Computed values

Task: estimate the WC result for Mn5Fe4Rh (P4/mmm).
Answer: formation energy from the elements 0.07 eV per atom

Q: What does r2SCAN meta-GGA give for Mg4Hg4S7Se (P3m1)?
A: The hole eff. mass (directional harmonic avg.) is 0.403 mₑ.

Task: estimate the r2SCAN meta-GGA result for V5B6 (#65).
Answer: largest V–ligand distance in the first coordination shell 2.352 Å

Task: estimate the DFT (PBEsol) result for HgScAu (#194).
Answer: density of states within about 0.4 eV of the Fermi energy 0.537 states/eV per atom and ΔE relative to P-62m -29.11 meV atom⁻¹

Task: estimate the r2SCAN meta-GGA result for Ti4CrMoFe2 (#123).
Answer: Poisson's ratio ν_H in the Hill approximation 0.328, polycrystalline P-wave velocity 6.467 km s⁻¹, isotropic aggregate V_S 3.269 km s⁻¹ and elastic-constant Debye temperature T_D 455.6 K

Task: estimate the r2SCAN+rVV10 result for beta-stannous selenide (#63) (at 1 GPa).
Answer: a 4.224 Å, lattice constant b 11.64 Å, cell length c 4.195 Å, density ρ 6.366 g cm⁻³, average nearest-neighbor distance 2.701 Å and shortest Se–X distance (X in the first shell) 2.701 Å
As measured, SnSe (orthorhombic, Pnma) at ambient pressure has a density of 6.18 g/cm³.

Task: estimate the HSE06 hybrid DFT result for TaNb2Mo2W6 (#8) (-1% biaxial strain parallel to (100)).
Answer: calculated E_gap 0.00 eV

Q: What does HSE06 hybrid DFT give for Pb2SnS3 (#59)?
A: The calculated direct band gap is 1.196 eV.

Task: estimate the rev-vdW-DF2 result for Pb3CdSe4 (Amm2) (at 2 GPa).
Answer: cell volume per atom 26.3 Å³ per atom

Task: estimate the DFT-LDA result for CuS2C2O6F6 (P-1) (remark: doubtful).
Answer: formation energy from the elements -1.54 eV per atom

Task: estimate the DFT (PBEsol) result for Pt4HgCu5 (#123).
Answer: cell volume per atom 13.7 Å³ per atom

Task: estimate the r2SCAN+SOC result for ordered HfSe1.75Te0.25 (#156) (remark: doubtful: it includes the strain energy of another functional's geometry).
Answer: formation energy from the elements -1.47 eV per atom

Task: estimate the HSE06 hybrid DFT result for SrV2O5 (#59).
Answer: total magnetic moment per atom 0.00 μB per atom

Q: What does DFT (PBEsol) give for K2SBr3Cl3 (#42)?
A: The formation energy from the elements is -1.03 eV per atom.

Task: estimate the optB88-vdW result for WAlO4 (#65) (+1.5% biaxial strain parallel to (001)).
Answer: density of states within about 0.2 eV of the Fermi energy 0.205 states/eV per atom

Task: estimate the DFT-LDA result for PbHg2ZnTe4 (R3m).
Answer: formation energy from the elements -0.11 eV per atom

Task: estimate the PBEsol+DMFT result for PdPt2Ni4 (#12).
Answer: maximum PM-phase persistent d-shell moment 0.403 Bohr magnetons, maximum short-time (τ = 0) d-shell moment 1.056 Bohr magnetons and effective mass enhancement 2.012

Task: estimate the HSE06+D3(BJ) result for Sc2Si4O11 (P-1) (at 1.5 GPa).
Answer: calculated direct band gap 6.018 eV

Q: What does HSE06 hybrid DFT give for C10H22MnN4O16P4 (P-1)?
A: The total magnetic moment per atom is 0.09 μB per atom.

Task: estimate the DFT-LDA result for ordered In0.5AlGa0.5AsBi (#8) (at the lattice parameters of InAl2GaAs2Sb2).
Answer: calculated E_gap 0.00 eV

Task: estimate the mBEEF result for Nb6ZnBi2 (#189).
Answer: density of states within about 0.2 eV of the Fermi energy 0.650 states/eV per atom

Q: What does r2SCAN meta-GGA give for Mo2AuSe4 (#227) (at the lattice parameters of Cr2AuSe4)?
A: The B_0 is 116 GPa.

Task: estimate the MACE-MPA-0 (machine-learned potential) result for SrOs2O6 (P63/mcm).
Answer: lowest zone-center optical phonon frequency (negative if imaginary) 37.92 cm-1

Q: What does vdW-DF give for TiW3Co8 (#156) (remark: doubtful: it includes the strain energy of another functional's geometry)?
A: The formation energy from the elements is 0.03 eV per atom.